Task: estimate the hybrid DFT (HSE06) result for the (10-10) facet of Rb2MnHgCl6 [R-3] (8.4-Å-thick slab) (remark: not the ground state).
Answer: magnetic moment per atom 0.50 μB/atom

Task: estimate the SOGGA result for a neutral N-on-C antisite in Nb2CN [P-6m2] (32-atom cell, from the pure elements) (remark: doubtful: it includes the strain energy of another functional's geometry).
Answer: formation energy E_f -1.65 eV

Task: estimate the LAK result for the (11-20) facet of Al2NP [R3m] (6.9-Å-thick slab).
Answer: calculated lowest direct bandgap 2.015 eV

Q: What does DFT (LDA) give for MgTi4O8 [F-43m]?
A: The electronic density of states near the Fermi level (within about 0.4 eV) is 0.370 states/eV per atom.

Task: estimate the r²SCAN+rVV10 result for H3CdSI3 [P1].
Answer: calculated lowest direct bandgap 2.704 eV

Task: estimate the hybrid DFT (HSE06) result for a neutral Fe-site vacancy (V_Fe) (8-fold site) in GdFe5 [P6/mmm] (calculated in a cell of 36 atoms).
Answer: electronic density of states near the Fermi level (within about 0.4 eV) 0.433 states/eV per atom, spin polarization around the Fermi energy -48.49 %, total spin magnetic moment of the cell 29.86 μB and largest single-site spin moment (m_max) 7.589 μB

Q: What does DFT (r2SCAN) give for neutral interstitial vanadium in RbVP2S7 [C2] (calculated in a cell of 33 atoms)?
A: The total spin magnetic moment of the cell is 5 μB and the largest single-site spin moment (m_max) is 1.785 μB.

Q: What does DFT (LDA) give for Y2SnC [P63/mmc] (remark: doubtful: it includes the strain energy of another functional's geometry)?
A: The formation energy per atom is -0.57 eV/atom.

Q: What does MS1 give for Co2CuAl3 [P4/mmm] (remark: doubtful: it includes the strain energy of another functional's geometry)?
A: The formation energy per atom is -0.54 eV/atom.

Q: What does revTPSS give for neutral O in an interstitial position (O_i) in CrMn2C [Cmcm] (calculated in a cell of 24 atoms)?
A: The electronic density of states near the Fermi level (within about 0.4 eV) is 0.910 states/eV per atom.

Q: What does DFT (r2SCAN) give for Mg substituting for V in α-Sr2VO4 [I4/mmm] (1 in 5)?
A: The cell parameter a is 3.827 angstrom, the c lattice constant is 12.60 angstrom, the average distance from the impurity site to the 6 nearest atoms is 2.040 angstrom and the relative change in volume per atom is 0.875 %.

Task: estimate the PET-OMat-S (machine-learned potential) result for Li at the Al position (Li_Al) (site 2 of 2) in Al4Zr2C5 [C2/m] (site fraction 1/12).
Answer: substitution energy 2.40 eV

Task: estimate the DFT (r2SCAN) result for Fe4Co [P-3m1].
Answer: formation energy per atom 0.62 eV/atom

Task: estimate the DFT (LDA) result for the (100) surface of CaIrNiP2 [I-4m2] (9.9 Å film).
Answer: electronic density of states near the Fermi level (within about 0.2 eV) 0.523 states/eV per atom

Task: estimate the DFT (r2SCAN) result for As at the S position (As_S) in CsIrS2 [P63/mmc] (site fraction 1/16).
Answer: cell parameter a 3.775 angstrom, c lattice constant 14.63 angstrom, average distance from the impurity site to the 3 nearest atoms 2.430 angstrom and relative change in volume per atom 0.958 %

Q: What does DFT (LDA) give for Mn5BeTe6 [Cm] (remark: not the ground state)?
A: The calculated Eg is 0.00 eV.

Task: estimate the DFT-PBEsol result for Na substituting for Sr in SrY2O4 [Cmcm] (1 in 4).
Answer: substitution energy 4.58 eV

Task: estimate the DFT (r2SCAN) result for the (11-20) surface of AlSnS2 [R-3m] (6.9 Å film).
Answer: mean distance to the closest neighbouring atom 2.409 angstrom, distance between the top and bottom atomic planes of the slab 6.303 angstrom and shortest interatomic distance d_min 2.254 angstrom

Q: What does DFT (r2SCAN) give for BaPd2Al5 [Immm]?
A: The atomic volume is 19.8 Å3/atom.

Task: estimate the DFT (LDA) result for the (010) surface of MgGeN2 [P21/c] (9.8 Å film).
Answer: ionization potential 5.73 eV

Task: estimate the DFT-PBEsol result for a neutral Ta-site vacancy (V_Ta) in Ta2MnCo [P4/mmm] (calculated in a cell of 32 atoms).
Answer: electronic density of states near the Fermi level (within about 0.4 eV) 0.764 states/eV per atom, spin polarization around the Fermi energy 9.47 %, total spin magnetic moment of the cell 9.39 μB and largest single-site spin moment (m_max) 1.179 μB

Q: What does DFT (LDA) give for Bi at the Pb position (Bi_Pb) (site 3 of 5) in Pb5SnS2Te4 [Pm] (site fraction 1/10) (remark: doubtful: it includes the strain energy of another functional's geometry)?
A: The substitution energy is 0.73 eV.

Task: estimate the N12 result for the (100) facet of Ba4SbTe2Cl [I4/mmm] (13.7-Å-thick slab).
Answer: E_vac − E_CBM 2.18 eV

Task: estimate the optPBE-vdW result for a neutral Se-site vacancy (V_Se) (site 4 of 4) in Mg4CdZnSe6 [P2/m] (relative to the pure elements, supercell of 24 atoms) (remark: doubtful: it includes the strain energy of another functional's geometry).
Answer: formation energy E_f 3.64 eV